Computed values

amorphous WO3 with 4.1 OH per nm² (a model of tungsten's native oxide), carrying the product of O-H* + Mo(cht)(CO)3 → O-Mo(CO)3(cht·H)*, H2 adsorbed, 1.46 nm² supercell by optB88-vdW//r2SCAN+rVV10 (remark: not checked against measurements; one patch of a glass that a learned potential made; the precursor's own reaction is doubtful) → molecular adsorption energy (negative if bound) -0.14 eV
amorphous SiO2 with 4.1×10¹⁴ OH/cm², bis(cyclopentadienyl)nickel adsorbed, 1.45 nm² supercell by optB88-vdW//r2SCAN+rVV10 (remark: not checked against measurements; one patch of a glass that a learned potential made; the slab has a lower form) → molecular adsorption energy (negative if bound) -1.04 eV
bare Ru(0001) surface, triisobutylaluminium adsorbed on a full inhibitor layer of (dimethylamino)trimethylsilane (bound by SiMe3(NMe2) → SiC5H14N* + ½ H2; 1.9 per nm²), 1.57 nm² supercell by r2SCAN+rVV10 (remark: not checked against measurements; the inhibitors move aside, over an unknown barrier) → molecular adsorption energy (negative if bound) -1.13 eV
wurtzite CoO(0001) with 5.7 bridging OH per nm² (a model of cobalt's native oxide), carrying the product of MoOF4 → MoOF3* + F*, H2 adsorbed, 1.40 nm² supercell by r2SCAN+rVV10 (remark: not checked against measurements; the precursor's own reaction is doubtful) → molecular adsorption energy (negative if bound) -0.10 eV
bare TiN(100), Mo(CO)6 adsorbed, 1.16 nm² cell by RPBE//r2SCAN+rVV10 (remark: not checked against measurements) → molecular adsorption energy (negative if bound) 0.80 eV
OH- and NH-terminated β-Si3N4(0001) (6.0 OH/nm², 6.0 NH/nm²), MoCl5 adsorbed on a full inhibitor layer of bis(dimethylamino)dimethylsilane (bound by SiMe2(NMe2)2 + H* → SiC4H12N* + C2H7N; 2.0 per nm²), 1.50 nm² supercell by HSE06-D3(BJ)//r2SCAN+rVV10 (remark: not checked against measurements; the slab has a lower form) → molecular adsorption energy (negative if bound) -0.59 eV
bare W(110), Hf(NO3)4 adsorbed on a full inhibitor layer of butanethiol (bound by BuSH → C4H9S* + ½ H2; 6.1 per nm²), less one molecule per cell,, 1.48 nm² cell by optB88-vdW//r2SCAN+rVV10 (remark: not checked against measurements; the adsorbed precursor is ionized, so this holds only at about one per cell; the reference layer relaxed to a lower form) → molecular adsorption energy (negative if bound) -1.34 eV
F-terminated amorphous Al2O3 (7.2 F nm⁻²), tetrakis(ethylmethylamido)hafnium adsorbed, 2.22 nm² supercell by ωB97M-V//r2SCAN+rVV10 (remark: not checked against measurements; includes a rearrangement of the surface; one patch of a glass that a learned potential made; the slab has a lower form) → molecular adsorption energy (negative if bound) -3.37 eV
amorphous HfO2 with 6.7×10¹⁴ OH/cm², (cyclopentadienyl)trimethoxohafnium adsorbed on a full inhibitor layer of butanethiol (bound by BuSH + OH* → C4H9S* + H2O; 3.3 per nm²), 1.19 nm² supercell by r2SCAN+rVV10 (remark: not checked against measurements; one patch of a glass that a learned potential made) → molecular adsorption energy (negative if bound) -0.75 eV
bare Cu(100) surface, bis(ethylcyclopentadienyl)ruthenium adsorbed on a full inhibitor layer of aniline (bound by aniline → C6H6N* + ½ H2; 3.9 per nm²), 1.01 nm² supercell by r2SCAN+rVV10 (remark: not checked against measurements; crowded by its periodic images) → molecular adsorption energy (negative if bound) -0.85 eV
Cu2O(100) with 5.6 μ-OH per square nanometre (modelling native copper oxide) carrying the O-MoOCl3* from O-H* + MoOCl4 → O-MoOCl3* + HCl, H2 adsorbed, 1.43 nm² supercell by rev-vdW-DF2//r2SCAN+rVV10 (remark: not checked against measurements; the precursor's own reaction is doubtful) → molecular adsorption energy (negative if bound) -0.09 eV
bare Mo(110) surface, Mo(CO)6 adsorbed on a full inhibitor layer of octylphosphonic acid (bound by OctPO3H2 → PC8H18O3* + ½ H2; 5.9 per nm²), 1.54 nm² supercell by rev-vdW-DF2//r2SCAN+rVV10 (remark: not checked against measurements) → molecular adsorption energy (negative if bound) -0.31 eV